At the HSE06 level, defect complex of an oxygen vacancy and an added fluorine atom near the a-Hf₀.₅Zr₀.₅O₂/a-SiO₂ heterointerface (in the amorphous Hf₀.₅Zr₀.₅O₂, 0.3 Å away from interface 1) (remark: one site in one model; a metastable level; includes a wider rearrangement of the stack; its depth differs with its charge; this method missed its lab check) shows a Fermi level above the amorphous Hf₀.₅Zr₀.₅O₂ VBM at which charge states 0 and -1 have equal formation energy of 3.31 eV.